Calculations on InAu<sub>2</sub>La<sub>2</sub> (P4/mbm) with DFT (r2SCAN) yield an Au–Au nearest-neighbor distance of 2.92 angstrom, a NN La–Au separation of 3.05 angstrom and a NN Au–In separation of 3.23 angstrom.